alpha-quartz SiO2 in P3221, F on O's site next to a vacancy of Si, charge -2, spin 1/2, about C1 symmetry, nucleus: Si with 4 O at 1.60 to 1.65 Å, 1.6 Å from the atom with the most spin by r2SCAN on HSE06 geometries (remark: HSE06, which gave the structure, may spread the hole too far; the isotropic part lacks core polarization) → isotropic ²⁹Si hyperfine coupling a 33.2 MHz, axial ²⁹Si hyperfine coupling b (A∥ = a + 2b) -1.75 MHz
(001)-(2×1) surface of Si with a Ge surface layer one atom thick, clean away from the reaction site, reaction GeH2* → Ge* + H2(g) (elimination from an adsorbed fragment; the group's H leaves with one of its own H atoms) bridging neighbouring atoms of two dimers in one row (Ge and Ge), 2.36 nm² cell by HSE06-D3(BJ)//r2SCAN+rVV10 (remark: not checked against measurements; other bonds change too; the surface rearranged as it relaxed) → reaction energy (to the separated products) 0.25 eV, reaction energy (to the adsorbed products, before desorption) 0.21 eV, desorption energy of the gaseous product 0.04 eV
clean (111) surface of Ir, reaction WF5* → WF4* + F* (further dissociation; following WF6 → WF5* + F*; the grafted W is bonded to three Ir of the surface), 1.02 nm² cell by r2SCAN+rVV10 → W-F distance at the transition state (a bond that the reaction breaks) 2.62 Å, lower bound on the transition state's imaginary frequency 93 cm-1
a-InGaZnO$_4$ surface, OH coverage 6.9 nm⁻², reaction O-MoO2Cl* + H2O → O-MoO2(OH)* + HCl (co-reactant's ligand exchange; following O-H* + MoO2Cl2 → O-MoO2Cl* + HCl; the grafted Mo is bonded to one O and one OH of the surface), 1.16 nm² cell by ωB97M-V//r2SCAN+rVV10 (remark: r2SCAN+rVV10 missed its lab check on barriers; a higher saddle may lie on the way; no saddle was found; one patch of a glass that a learned potential made; the barrier may be largely the molecule's release from another site) → activation barrier (from the adsorbed state) 1.45 eV
Ru_6 cluster on the clean TiC(100) surface, lowest form found, unreacted with the surface by RPBE (remark: the same calculation in r2SCAN+rVV10 missed its lab check; rests on an intact structure that is metastable against reacting with the surface) → energy to split into adsorbed clusters of 3 and 3 atoms 3.67 eV
the reaction N2O* → N2* + O* on Ru(0001) precovered with 7.9 CO per nm², 1.02 nm² cell by harmonic transition-state theory on rev-vdW-DF2 (remark: this method missed its lab check on clean surfaces' barriers) → log10 of the forward rate constant in s⁻¹ (200 °C) 11.1, log10 of the forward rate constant in s⁻¹ (300 °C) 11.5, log10 of the forward rate constant in s⁻¹ (400 °C) 11.8, log10 of the backward rate constant in s⁻¹ (300 °C, per site at unit coverages) -13.8, log10 of the reaction probability per collision from the gas (300 °C, if the layer doesn't block it) 0.0
amorphous HfO2 with 6.7 OH per nm², reaction OH* + PhCOOH → C7H5O2* + H2O (PhCOOH = benzoic acid), 1.19 nm² cell, gas at 10 Pa by transition-state theory on optB88-vdW//r2SCAN+rVV10 (remark: r2SCAN+rVV10 missed its lab check on sticking probabilities; no saddle was found; one patch of a glass that a learned potential made; other bonds change too; the product can fall back, so it assumes a further step that takes 1 s; with estimated vibrations) → log10 of the net rate per site in s⁻¹, ignoring competing reactions (150 °C) -1.5, log10 of the net rate per site in s⁻¹, ignoring competing reactions (250 °C) -0.3, log10 of the net rate per site in s⁻¹, ignoring competing reactions (350 °C) 1.4, log10 of the net rate per site in s⁻¹, ignoring competing reactions (450 °C) 1.4
H-capped (2×2) InP(001), reaction InCH3(g) → InCH3* (adsorption of a growth species), one H on each dimer, 1.39 nm² cell by r2SCAN+rVV10 → shortest bond from the adsorbed In to the surface's P 2.75 Å, Hirshfeld charge of the adsorbed In atom 0.23 e, Hirshfeld charge of the adsorbed C atom -0.27 e